Simulation summary

ordered Ta2.5Nb1.5Al0.5Ga0.5Ge [P1]
functional: vdW-DF2
formation energy: -0.14 eV/atom

CdCu4 [I4/m]
functional: HSE06
formation energy: 0.02 eV/atom

K2NbF4 [I4/mmm]
functional: PBEsol
formation energy: -2.24 eV/atom

ordered Sn0.375Si0.625 [P-43m]
functional: HSE06
formation energy: 0.15 eV/atom

MgLaZnIn [F-43m]
functional: MACE-MPA-0 (machine-learned potential)
formation energy: -0.36 eV/atom

LuRhPtAu [Pmmm]
functional: r²SCAN
formation energy: -0.86 eV/atom

Ca2ZnO3 [Pnma]
functional: LDA
remark: doubtful: it includes the strain energy of another functional's geometry
formation energy: -2.89 eV/atom

Na2TiCrSe4 [P2/m]
functional: r²SCAN+rVV10
formation energy: -1.24 eV/atom

AgCo2Al3 [P4/mmm]
functional: MS-PBEl
formation energy: -0.46 eV/atom

AgBTe2 [C2/m]
functional: PBEsol
formation energy: 0.12 eV/atom

Ta2W2Ru [C2/m]
functional: vdW-DF-C09
formation energy: -0.07 eV/atom

SrAg2Al [R3m]
functional: r²SCAN
formation energy: -0.19 eV/atom

Be2Cd2HgTe5 [R3m]
functional: PET-OMat-S+D3(BJ) (machine-learned potential)
formation energy: -0.19 eV/atom

Mg3PtZn3Ge2 [P-62m]
functional: r²SCAN-L
formation energy: -0.30 eV/atom

ordered In0.2Ga0.8N [I-4m2]
functional: r²SCAN
formation energy: -0.50 eV/atom

Cu2ZrP2 [P-3m1]
functional: HSE06
remark: doubtful: it includes the strain energy of another functional's geometry
formation energy: -0.77 eV/atom

ordered Sn0.125Ge0.25Si0.625 [Pmm2]
functional: PBEsol
formation energy: 0.07 eV/atom

Ti2Zn2C [R-3m]
functional: BLYP
remark: doubtful: it includes the strain energy of another functional's geometry
formation energy: -0.49 eV/atom

Mg3Hf4Zr2N3 [P-1]
functional: HSE06
formation energy: -0.91 eV/atom

CsNaCdSnS4 [I-4]
functional: MS0
formation energy: -0.91 eV/atom

ordered ZnSn0.5Si0.5As2 [I-42m]
functional: r²SCAN
formation energy: -0.26 eV/atom

ordered Cd0.5Zn0.5GeO2 [Pm]
functional: r²SCAN
formation energy: -1.29 eV/atom

Ba2Ca2IBr7 [Cm]
functional: rVV10
formation energy: -2.32 eV/atom

Cs3AgTe [P63/m]
functional: SevenNet-l3i5 (machine-learned potential)
formation energy: -0.66 eV/atom

Cs2Na3LiBiAs [Pm]
functional: PBEsol
formation energy: -0.40 eV/atom

Zr4AgSnC2 [P-6m2]
functional: HSE06
remark: doubtful: it includes the strain energy of another functional's geometry
formation energy: -0.73 eV/atom

In4BAs5 [R3m]
functional: PET-OMat-S (machine-learned potential)
formation energy: 0.03 eV/atom

NbTa2Mo3 [Cmm2]
functional: r²SCAN+SOC
formation energy: -0.04 eV/atom

ordered Sn0.5Si0.5HfO4 [Cmmm]
functional: r²SCAN
formation energy: -2.97 eV/atom

TlSe-type InGaSe2 [I4/mcm]
functional: SCAN
remark: doubtful: it includes the strain energy of another functional's geometry
formation energy: -0.53 eV/atom

vacancy-ordered double perovskite Cs2HfCl6
functional: PET-MAD-S 1.6 (machine-learned potential)
formation energy: -2.35 eV/atom

CaHg3F8 [Pm-3m]
functional: LDA
formation energy: -2.42 eV/atom